RPBE//r2SCAN+rVV10 gives the reaction HF(g) → F(surface) + 1/2 H2(g) on clean p(2×2)-reconstructed Ge(100) surface with asymmetric (buckled) dimers after uptake of 6.3 F atoms/nm² (1.28 nm^2 surface supercell) (remark: r2SCAN+rVV10 missed its lab check on metals) a mean reaction energy (from zero up to this coverage) of -0.59 eV. RPBE//r2SCAN+rVV10 predicts that the reaction 1/2 F2(g) → F(surface) on initially bare Mo(100), after adsorbing 1.3 F per nm² (0.79 nm² cell) (remark: r2SCAN+rVV10 missed its lab check; a rebuilt layer, which a real surface needn't reach; r2SCAN+rVV10's magnetism here may be an artefact) has a mean reaction energy (from zero up to this coverage) of -4.08 eV. r2SCAN+rVV10 predicts that the reaction 1/2 Cl2(g) → Cl(surface) on W(110) surface carrying 1.2 adsorbed chlorine atoms per nm², with no termination before adsorption (0.85 nm^2 surface supercell) (remark: this method missed its lab check) has a mean reaction energy (from zero up to this coverage) of -3.09 eV. rev-vdW-DF2//r2SCAN+rVV10 gives the reaction O(surface) + Cl2(g) → 2 Cl(surface) + 1/2 O2(g) on InGaZnO4 (amorphous, initially bare) after 2-for-1 substitution of Cl for O at 3.4 O sites per square nanometer (1.16 nm^2 surface supercell) (remark: not checked against measurements; a rebuilt layer, which a real surface needn't reach; one patch of a glass that a learned potential made) a mean reaction energy (from zero up to this coverage) of -1.58 eV. r2SCAN+rVV10 predicts that the reaction O(surface) + H2S(g) → S(surface) + H2O(g) on initially bare bixbyite In2O3(111), after replacing 0.6 O per nm² by S (1.78 nm^2 surface supercell) (remark: not checked against measurements) has a mean reaction energy (from zero up to this coverage) of -1.36 eV. RPBE//r2SCAN+rVV10 predicts that the reaction I(g) → I(surface) on Cu(110) surface carrying 11.2 adsorbed iodine atoms per nm², with no termination before adsorption (0.72 nm^2 surface supercell) (remark: r2SCAN+rVV10 missed its lab check; a rebuilt layer, which a real surface needn't reach) has a mean reaction energy (from zero up to this coverage) of -1.75 eV. rev-vdW-DF2//r2SCAN+rVV10 predicts that the reaction F(g) → F(surface) on initially bare Al(110), after adsorbing 26.7 F per nm² (0.90 nm² cell) (remark: r2SCAN+rVV10 missed its lab check; a rebuilt layer, which a real surface needn't reach) has a mean reaction energy (from zero up to this coverage) of -5.87 eV. RPBE//r2SCAN+rVV10 predicts that the reaction 1/2 Cl2(g) → Cl(surface) on initially bare RuAl(110), after adsorbing 12.0 Cl per nm² (1.00 nm² cell) (remark: r2SCAN+rVV10 missed its lab check; a rebuilt layer, which a real surface needn't reach; r2SCAN+rVV10's magnetism here may be an artefact) has a mean reaction energy (from zero up to this coverage) of -1.46 eV and a mean reaction energy (from 8.0 per nm² up to this coverage) of -1.00 eV. RPBE//r2SCAN+rVV10 predicts that the reaction O(surface) + 2 HF(g) → 2 F(surface) + H2O(g) on a-TiO2(101) (a = anatase), initially bare, with 1.7 O per nm² each replaced by 2 F (1.16 nm^2 surface supercell) (remark: not checked against measurements) has a mean reaction energy (from zero up to this coverage) of -1.06 eV and a mean reaction energy (from 0.9 per nm² up to this coverage) of -1.09 eV. rev-vdW-DF2//r2SCAN+rVV10 gives the reaction OH(surface) + HCl(g) → Cl(surface) + H2O(g) on hydroxylated bixbyite Y2O3(111), with 3.1 bridging OH per nm², after replacing 0.5 OH per nm² by Cl (1.94 nm^2 surface supercell) (remark: not checked against measurements) a mean reaction energy (from zero up to this coverage) of -0.99 eV. HSE06//r2SCAN+rVV10 predicts that the reaction HF(g) → HF(surface, split or whole) on dimer-reconstructed Si(100)-(2×1) surface, each dimer atom capped by one H, after uptake of 0.8 HF nm⁻² (1.18 nm^2 surface supercell) (remark: r2SCAN+rVV10 missed its lab check on metals; a rebuilt layer, which a real surface needn't reach) has a mean reaction energy (from zero up to this coverage) of -0.95 eV. rev-vdW-DF2//r2SCAN+rVV10 predicts that the reaction OH(surface) + 1/2 F2(g) → F(surface) + 1/2 O2(g) + 1/2 H2(g) on α-cristobalite SiO2(101) with 4.9 single silanols per nm², after replacing 1.2 OH per nm² by F (1.63 nm² cell) (remark: not checked against measurements) has a mean reaction energy (from zero up to this coverage) of -0.60 eV. r2SCAN+rVV10 predicts that the reaction H(g) → H(surface) on InP (110) surface, bare before adsorption, with 2.7 × 10¹⁴ H atoms/cm² adsorbed (1.47 nm^2 surface supercell) (remark: this method missed its lab check on metals) has a mean reaction energy (from zero up to this coverage) of -2.51 eV. RPBE//r2SCAN+rVV10 gives the reaction 1/2 Cl2(g) → Cl(surface) on Ir(111), with a quarter layer of O in fcc hollows (2×2), after adsorbing 3.9 Cl per nm² (1.02 nm^2 surface supercell) (remark: r2SCAN+rVV10 missed its lab check) a mean reaction energy (from zero up to this coverage) of -1.03 eV. RPBE//r2SCAN+rVV10 gives the reaction 1/2 Br2(g) → Br(surface) on NiAl (110) surface, bare before adsorption, with 4.3 × 10¹⁴ Br atoms/cm² adsorbed (0.92 nm^2 surface supercell) (remark: r2SCAN+rVV10 missed its lab check) a mean reaction energy (from zero up to this coverage) of -1.23 eV and a mean reaction energy (from 1.1 per nm² up to this coverage) of -1.24 eV. RPBE//r2SCAN+rVV10 gives the reaction HBr(g) → Br(surface) + 1/2 H2(g) on Ag(100) surface carrying 9.0 adsorbed bromine atoms per nm², with no termination before adsorption (1.33 nm^2 surface supercell) (remark: r2SCAN+rVV10 missed its lab check; a rebuilt layer, which a real surface needn't reach) a mean reaction energy (from zero up to this coverage) of -0.44 eV.